Crystal; Symmetry; System; Method; Remark; ¹⁴N A-tensor eigenvalue of smallest magnitude [MHz]; Intermediate-magnitude principal value of the ¹⁴N hyperfine tensor [MHz]; Largest-magnitude principal value of the ¹⁴N hyperfine tensor [MHz]; Core contribution to A_iso(¹⁴N) [MHz]
wurtzite GaN; -; Fe dopant on a Ga site (Fe(Ga)), charge 0, spin 5/2, about C3v symmetry, nucleus: N with 3 Ga at 1.94 to 1.95 Å and 1 Fe at 1.96 Å, 1.96 Å from the atom with the most spin, mean of 3 alike; HSE06; -; 3.69; 3.83; 6.75; -1.53
wurtzite AlN; P63mc; As on N's site, charge +2, spin 1, about Cs symmetry, nucleus: N with 4 Al at 1.86 to 1.92 Å, 3.01 Å from the atom with the most spin, mean of 2 alike; HSE06; -; 2.74; 2.78; 11.5; -2.78
β-Si3N4; P63/m; interstitial Si, charge +3, spin 1/2, about Cs symmetry, nucleus: N with 3 Si at 1.76 to 1.80 Å, 2.29 Å from the atom with the most spin; HSE06; -; 13.2; 13.3; 33.4; -6.42
sinoite (Si₂N₂O); -; H–H defect pair (Hᵢ–Hᵢ), charge +1, spin 1/2, about C1 symmetry, nucleus: N with 3 Si at 1.72 to 1.73 Å, 2.46 Å from the atom with the most spin; HSE06; this charge is never the stable one; 4.98; 5.01; 13.5; -2.55